First-principles data

A Se atom occupying a Sb lattice site in orthorhombic ordered AlAs0.75Sb0.25 [Pmm2, orthorhombic] (1 out of 4) was studied in DFT (PBE), where its theoretical widest band gap in the vicinity of the Fermi level equals 1.036 eV and its theoretical gap between the highest occupied and lowest unoccupied levels equals 0.000 eV.